Calculated properties

At the WC level, the TiWO₅ (100) surface [#31] (3.8 Å film) (remark: doubtful: it includes the strain energy of another functional's geometry) shows a γ_surf of 0.53 J/m2.
According to LAK, an In-for-Mg substitution (InMg) (8-fold site) in Li₄Mg₃Cd [#166] (1 in 12) has a density of states N(E) averaged over approximately EF ± 0.4 eV of 0.333 states/eV per atom.
At the PBE+D3(BJ) level, the (110) surface plane of SrB₆ (strontium boride) [#221] (11.9 Å film) (remark: doubtful: it includes the strain energy of another functional's geometry) shows a γ_surf of 3.22 J/m2.
At the GGA-PBE level, the PtPdSi (100) surface [#119] (10.2 Å film) (remark: doubtful) shows a density of states N(E) averaged over approximately EF ± 0.2 eV of 0.366 states/eV per atom.